Simulation summary

transition-state theory on r²SCAN+rVV10 (no better than guessing on published processes) predicts that the initial uptake of (1-ethyl-1,4-cyclohexadiene)(ethylbenzene)ruthenium after the inhibitor bis(dimethylamino)dimethylsilane (100 Pa; a layer with a one-molecule gap in each cell wherever it stays) on clean Ru(0001) surface versus an a-SiO₂ surface with 4.1 OH groups per nm² (precursor at 10 Pa) (remark: this method missed its lab check on sticking probabilities; first steps on ideal surfaces, not a film's selectivity; one patch of a glass that a learned potential made; the limits are for a further step that takes 1 s or no time; the reference surface relaxed to a lower form; the slab has a lower form; this approach missed its lab check on selectivity; uptake on Ru(0001) is rough; uptake on SiO2 is rough) has a lower bound on the uptake rate on Ru(0001) relative to that on SiO₂ at 150 °C, as log10 of 16.8, a lower bound on the uptake rate on Ru(0001) relative to that on SiO₂ at 250 °C, as log10 of 12.8, a lower bound on the uptake rate on Ru(0001) relative to that on SiO₂ at 350 °C, as log10 of 8.7, an upper limit of log10 of the uptake rate on Ru(0001) over that on SiO₂ at 150 °C of 20.6, an upper limit of log10 of the uptake rate on Ru(0001) over that on SiO₂ at 250 °C of 20.5 and an upper limit of log10 of the uptake rate on Ru(0001) over that on SiO₂ at 350 °C of 20.5.